First-principles data

Within DFT-r2SCAN, orthorhombic ZnGaSnP3 (C2221) is found to have a CBM effective mass of 0.18 m_e.